Simulation summary

| Crystal | Case | Method | Remark | Result |
|---|---|---|---|---|
| hydroxylated monoclinic HfO₂(1̄11) surface (2.3 terminal OH/nm², 2.3 bridging OH/nm²) | Ru atom (in C8H8O2Ru; bonded to 6 C, and to O of the surface) of the adsorbed product of the step Ru(chd)(CO)3 → Ru(chd)(CO)2* + CO (chd = 1,3-cyclohexadiene), adsorbate coverage of 0.76 per nm² | PBEsol ΔSCF on r2SCAN+rVV10 geometries | not checked against measurements; the product may have lower forms; less sure for a transition metal in a compound | core-level Ru 3d5/2 binding-energy shift (relative to Ru bonded to 7 C in gaseous Ru(chd)(CO)3) -1.16 eV |
| bare C54-phase TiSi₂(001) | surface Ti atom (bonded to 8 Si, and to F of the adsorbate; 0.1 Å above the adsorbate-free surface's top heavy atom; one of 3 alike) beside reacted ClF3 (split into Cl (on Ti) and 3 × F (on Ti)), adsorbate coverage of 0.64 per nm² | PBEsol ΔSCF on r2SCAN+rVV10 geometries | its lab check passed, but had no case like this; the thin slab distorts; the surface is metastable, as it has a lower form; its calibration, in a metal, may not carry over; other products may be lower | Ti 2p3/2 BE (vs. EF, one-point calibration to experiment) 454.47 eV |
| one-monolayer-thick NbOI₂ nanosheet adopting the NbOI₂ structure type | -2% in-plane biaxial strain, relaxed starting from a polar phase | r²SCAN | not checked against measurements; it has no polar well | lattice constant along the metal-oxygen chain axis 3.837 Å; lattice constant along the halogen-bridged axis 7.399 Å; height difference h between the uppermost and lowermost atomic planes 4.63 Å; metal dimerization (long minus short metal-metal distance across the halogen bridges) 1.247 Å; 2D stress along the metal-oxygen chain axis (positive if tensile) -2.44 N/m; 2D stress along the halogen-bridged axis (positive if tensile) -1.63 N/m |
| vapor-phase ligand redistribution NbF₅ + Al(N(CH₃)₂)3 → Nb(N(CH₃)₂)F₄ + Al(N(CH₃)₂)2F | - | ωB97X-D3(BJ) | - | Nb–F interatomic distance for the bond that reacts in the first reactant 1.87 Å; Nb-F Mayer BO (reacting bond, reactant 1) 0.93; Nb Hirshfeld charge (first reactant) 1.16 e; reacting Al-N bond distance in reactant 2 1.78 Å; Al–N Mayer bond order in the second reactant (reacting bond) 1.11; aluminum partial charge in reactant 2 (Hirshfeld scheme) 0.58 e |
| gas-phase reaction IrCp(cod) → Ir(cod) + Cp | cod: 1,5-cyclooctadiene | a collision-limit estimate on ωB97M-V//PBE0-D3(BJ) | not checked against measurements | log10(k∞,max/s⁻¹) at 200 °C -32.4; log10(k∞,max/s⁻¹) at 300 °C -23.2; log10(k∞,max/s⁻¹) at 400 °C -16.6 |
| [Sc(H₂O)₇]³⁺(aq) + H₃SiO₄⁻(aq) ⇌ [Sc(H₃SiO₄)(H₂O)₅]²⁺(aq) + 2 H₂O | ligand, in any protonation state: silicate | LC-ωPBE-D3(BJ)/SMD//B3LYP-D4 with no outer waters | the same calculation in ωB97M-V/SMD missed its lab check; the method's mean absolute error on like measurements is 8.8 log units | decadic logarithm of the complexation constant at 25 °C 21.4 |
| amorphous Si₃N₄ with surface densities of 4.3 NH₂ and 4.3 NH per nm² | reaction Mo(CO)6 → MoC6O6(NH2)* (in which the surface's Si-N bond parts, with what it took from the surface in brackets) at a full inhibitor layer of trichloro(propyl)silane (bound by Si(nPr)Cl3 + H* → SiC3H7Cl2* + HCl; 2.6 per nm²), less one molecule per cell,, simulation cell cross-section 1.16 nm² | HSE06-D3(BJ)//r2SCAN+rVV10 | not checked against measurements; its edge-sharing tetrahedra may be unusually reactive; one patch of a glass that a learned potential made; the slab has a lower form | final-state energy with products adsorbed, relative to reactants at infinite separation 0.24 eV |
| clean TiN(100) | reaction Ru(dmbd)(CO)3 → Ru(dmbd)(CO)2* + CO* (Ru(dmbd)(CO)3 = tricarbonyl(2,3-dimethylbutadiene)ruthenium) at a full inhibitor layer of butanal (bound by butanal → C4H7O* + ½ H2; 5.6 per nm²), simulation cell cross-section 1.78 nm² | optB88-vdW//r2SCAN+rVV10 | not checked against measurements; the inhibitors move aside, over an unknown barrier | final-state energy with products adsorbed, relative to reactants at infinite separation 1.81 eV |
| precursor complex of the gas-phase MoOF₄ + HOSiH₂OSiH₂OH reaction yielding Mo(OSiH₂OSiH₂OH)(OH)F₄ | singlet; path: proton relay through the neighboring OH; second reactant: a molecular model of a pair of neighbouring silanols; surface modeled: silica | ωB97X-D3(BJ) | - | MBO of the longer H–O bond formed by the reaction 0.00 |
| isolated MgO(110) slab of 10 cation planes built from the B1 (Fm-3m) phase | (2×2) surface cell of 50 Å², 2 NH₃ adsorbed per side | r2SCAN+rVV10 | not checked against measurements | average M–NH₂ bond length for surface NH₂ coordinated to 2 cations 2.09 Å; mean Bader charge of surface μ_2-NH₂ -0.81 e; average bond length d_avg of surface O coordinated to 4 metal atoms 1.97 Å; mean Bader charge qB of μ_4-O at the surface -1.63 e; average M–OH bond length for surface OH coordinated to 4 cations 2.15 Å; mean Bader charge of surface μ_4-OH -0.88 e |
| a free-standing (101) film of 4 cation layers cut from polar orthorhombic (Pca21) ZrO2 | polar axis c, 1×2 cell, with 1 × (O²⁻ added on the positive face and O²⁻ taken off on the negative face) per 74 Å² cell | r2SCAN+rVV10 | not checked against measurements; it may have no barrier to the lower form; only metastable | layer-averaged cation Bader charge (cation layer 1, numbered from the positive face of the polarisation) 2.57 e; layer-averaged cation Bader charge (cation layer 2, numbered from the positive face of the polarisation) 2.65 e; layer-averaged cation Bader charge (cation layer 3, numbered from the positive face of the polarisation) 2.67 e; layer-averaged cation Bader charge (cation layer 4, numbered from the positive face of the polarisation) 2.60 e |
| amorphous indium-zinc oxide (2:1 In:Zn) | O atom (bonded to 3 In; 2.70 Å from the defect) at an O vacancy holding one H (charge +1; as H on metal; the missing O was bonded to 4 In; nearest metals In at 2.1 Å, In at 2.2 Å, In at 2.6 Å, In at 3.0 Å and In at 3.5 Å) | HSE06 on r2SCAN geometries | such values missed their lab check; a learned potential made the glass | ¹⁷O quadrupole coupling C_Q (eQV_zz/h) 4.58 MHz |